r²SCAN predicts that C2 Hf3 Pb2 in P-3m1, no. 164 has a ρ_calc of 12.23 g/cm³, an E_hull (compound itself excluded from the hull) of 66 meV per atom, an energy of cohesion of 6.39 eV per atom and a density of states at the Fermi level of 0.61 per eV per atom.

r²SCAN gives the Pd1 Se1 (210) surface in P4_2/m, no. 84 a surface formation energy of 0.78 J m-2.

r²SCAN gives Ba1 Mn2 O12 Sr3 Ti2 in P6_3/mmc, no. 194 a ρ_calc of 5.53 g/cm³, an E_hull (compound itself excluded from the hull) of 7 meV per atom and an energy of cohesion of 5.90 eV per atom.

r2SCANh predicts that Ba1 Bi2 Mg2 in P-3m1, no. 164 has a net spin moment of 0.00 μ_B/atom.

vdW-DF-cx predicts that Er3O3SeCl in R-3m has a formation energy from the elements of -3.28 eV per atom.

r2SCAN+rVV10 gives Bi4 Mg1 S7 in C2/m, no. 12 a net spin moment of 0.00 μ_B/atom.

r2SCAN+rVV10 gives As2 Ba1 Hf1 in R-3m, no. 166 a ρ_calc of 7.36 g/cm³, an E_hull (compound itself excluded from the hull) of -30 meV per atom, an energy of cohesion of 5.05 eV per atom and a density of states at the Fermi level of 0.12 per eV per atom.

r²SCAN gives ordered Mg0.5Hg0.5As2 in F222, no. 22 a ρ_calc of 5.79 g/cm³, an E_hull (compound itself excluded from the hull) of 71 meV per atom and an energy of cohesion of 2.46 eV per atom.

r2SCAN+rVV10 gives the monoclinic Gd2O3 (40-1) surface a surface formation energy of 1.29 J m-2.

r2SCAN+U, at the ground state's structure predicts that Al1 F4 Gd2 Li2 Na1 O8 Si2 in Ibca, no. 73 has a predicted Ce³⁺ 5d level position below the host CBM of 0.69 eV.

r²SCAN predicts that B7 Ga2 Hf1 Mg1 Sc2 in R-3m, no. 166 has a net spin moment of 0.00 μ_B/atom.

r²SCAN gives Ba1 Hf6 N9 in R-3, no. 148 a net spin moment of 0.00 μ_B/atom.

r²SCAN gives K3 S4 W1 in Pnma, no. 62 a K0 of 19 GPa.

r²SCAN gives Hf4 N3 Zn1 in P6_3/mmc, no. 194 a formation energy from the elements of -1.47 eV per atom.

r²SCAN gives NiCu8Ge3 in P63 a formation energy from the elements of 0.02 eV per atom.

r²SCAN predicts that Fe4 Ni5 P4 in I4/m, no. 87 has a formation energy from the elements of -0.20 eV per atom.